Computed values

| Crystal | Case | Functional | Net spin on all the B atoms [electrons] | Net spin on all the C atoms [electrons] | Net spin on all the Mg atoms [electrons] | Net spin on all the N atoms [electrons] |
|---|---|---|---|---|---|---|
| h-boron nitride | C–Mg complex (C_{N}–Mg_{B}), at the measured lattice, charge +1, spin 1/2, about Cs symmetry | PBEsol on HSE06 geometries | 0.05 | -0.05 | 0.00 | 1.00 |